According to r2SCAN+U+rVV10, FeOCl·2H2O in Pmmn, No. 59 has a formation energy of -1.11 eV/atom.
At the PBE level, TaLiN2 in R-3m, No. 166 shows a formation energy of -1.03 eV/atom.
At the r2SCAN level, Tl2SeO3 in P-3m1 shows a formation energy of -0.88 eV/atom.
According to r2SCAN, Bi3CuSm3La2 in P63/mcm, No. 193 has a formation energy of -0.85 eV/atom.
At the r2SCAN+rVV10 level, CdCl2-type NiCl2 in R-3m shows a formation energy of -1.13 eV/atom. When NiCl2 (R-3m) is measured, the formation enthalpy is -305.33 kJ/mol, or -1.0549 eV/atom (298.15 K).
According to PBE+U, zinc-blende CoO in F-43m, No. 216 has a formation energy of -1.25 eV/atom. When CoO (Fm-3m) is measured, the formation enthalpy is -237.9 kJ/mol.
At the PBE level, ScMnCo2 in Fm-3m shows a formation energy of -0.16 eV/atom.
According to r2SCAN+rVV10, BeLi2GeO4 in I-4, No. 82 has a formation energy of -2.39 eV/atom.
At the r2SCAN level, Fe3Y2S6 in C2/m, No. 12 shows a formation energy of -1.25 eV/atom.
According to r2SCAN, Hg2K in P6/mmm, No. 191 has a formation energy of -0.28 eV/atom. Experiment gives Hg2K (orthorhombic, Imma) a formation enthalpy of -0.267 eV/atom (298 K).
According to PBE, MnFeCoAs in F-43m has a formation energy of -0.08 eV/atom.
According to PBE, Hf2Cu5Li3S8 in I-4m2, No. 119 has a formation energy of -0.92 eV/atom.